Calculated properties

sphalerite-structure Al₀.₇₅Sc₀.₂₅N:(Zn,Zr) with 8.33 at.% Zn and 8.33 at.% Zr relative to all cations, σ = 0, single SQS configuration, Al₂₈Sc₁₂Zr₄Zn₄N₄₈
functional: r²SCAN
remark: not checked against measurements
lattice parameter a: 4.565 Å

rock salt AlN with Mg on 25% of the cation sites and Sn on 25% of the cation sites, stress-free, one quasi-random Al24Mg12Sn12N48 cell
functional: r2SCAN+rVV10
remark: not checked against measurements
lattice parameter a: 4.264 Å

Al-doped rock-salt MgO with 2 Mg vacancies (4 Al for Mg in 16 formula units), lowest-energy configuration found, zero stress, space group C2/m, pseudocubic axes with a ≤ b ≤ c
functional: LDA
remark: not checked against measurements
lattice parameter a: 4.085 Å
b-axis lattice constant: 4.103 Å
cell parameter along the c axis: 4.114 Å
V/Z: 17.24 Å^3
greatest deviation of any interaxial angle from 90°: 0.1 degrees

Y,H-codoped polar orthorhombic ZrO₂ (Pca2₁) with Y on 6.25% of cation sites and H on 3.12% of anion sites, σ = 0, single SQS configuration, Zr₃₀Y₂O₆₂H₂
functional: r2SCAN+rVV10
remark: not checked against measurements
lattice parameter a: 5.277 Å
b lattice parameter: 5.074 Å
unit-cell edge c: 5.104 Å